First-principles data

1. polar Pca2₁ phase of ZrO2 with 6.25 cat.% Nd and compensating vacancies on 1.56% of O sites, (111) growth plane, 0% biaxial strain, disorder represented by a single quasi-random Zr30Nd2O63 supercell: r2SCAN+rVV10 mean atomic charge of Zr from Bader analysis 2.69 e
2. antipolar Pbca phase of ZrO2, +3% biaxial strain relative to the polar phase's (011) plane, lowest-energy orientation for this phase: r2SCAN+rVV10 mean atomic charge of Zr from Bader analysis 2.69 e, mean atomic charge of O from Bader analysis -1.34 e